Calculated properties

- W atom occupying an Ni site in amorphous Ni60Nb40, mean of the per-site values: RPBE on r²SCAN geometries (remark: not checked against measurements; a learned potential made the glass; only 2 sites gave a value) substitution energy relative to bulk W and bulk Ni 1.27 eV
- NiSi(111) slab with one S atom substituted at the Ni site 4.0 Å below its Ni/Si-terminated surface, unit cell with b < a < c: BEEF-vdW on rescaled rev-vdW-DF2 geometries (remark: the same calculation in rev-vdW-DF2 missed its lab check on pure metals) S-for-Ni replacement energy (reservoirs: gaseous H2S minus H2, ferromagnetic bulk Ni) 3.10 eV
- Mo3Si(110) slab with one As atom substituted at the Mo site 0.6 Å below its Si-terminated surface, As displaced from the lattice site after relaxation: rev-vdW-DF2 (remark: this method missed its lab check on pure metals) formation energy of substitutional As at the Mo site relative to AsH3(g) − 3/2 H2(g) and Mo(s) -0.26 eV, energy change on moving the impurity to this site from an equivalent site 4.1 Å below the surface -1.20 eV
- oxygen replacing one titanium atom 4.2 Å below the silicon-terminated (021) face of C49-TiSi2, axes a < c < b, O relaxes off the site: r²SCAN+rVV10 on rescaled rev-vdW-DF2 geometries (remark: the same calculation in rev-vdW-DF2 missed its lab check on pure metals; the real surface would probably be partly covered by its own adatoms) substitution energy ΔE_sub (O reservoir: H2O gas minus H2, Ti reservoir: solid Ti) 3.65 eV, energy change on moving the impurity to this site from an equivalent site 4.5 Å below the surface 0.05 eV
- substitutional Hf on one Si site 2.5 Å below the Si-terminated (112) surface of tetragonal WSi2: BEEF-vdW on rescaled rev-vdW-DF2 geometries (remark: the same calculation in rev-vdW-DF2 missed its lab check on pure metals) E_f(Hf_Si) with respect to solid Hf and Si 1.06 eV, energy change on moving the impurity to this site from an equivalent site 4.4 Å below the surface -0.25 eV
- Cl substituting for one Pt atom at a depth of 2.3 Å in Pt(111): rev-vdW-DF2 (remark: this method missed its lab check on pure metals) energy to replace one platinum atom with chlorine, referred to gaseous HCl less half a molecule of H2 and to solid platinum 3.03 eV, energy change on moving the impurity to this site from an equivalent site 4.6 Å below the surface -0.24 eV
- W substituting for one Cu atom at a depth of 1.8 Å in Cu(100): RPBE on rescaled rev-vdW-DF2 geometries (remark: the same calculation in rev-vdW-DF2 missed its lab check on pure metals) E_f(W_Cu) with respect to solid W and Cu 2.03 eV, energy change on moving the impurity to this site from an equivalent site 5.4 Å below the surface 0.00 eV
- TaSi2(10-12) slab with one As atom substituted at the Ta site 4.2 Å below its Si-terminated surface: r²SCAN+rVV10 on rescaled rev-vdW-DF2 geometries (remark: the same calculation in rev-vdW-DF2 missed its lab check on pure metals; metastable, as a structure with a displaced host atom lies lower) formation energy of substitutional As at the Ta site relative to AsH3(g) − 3/2 H2(g) and Ta(s) 4.08 eV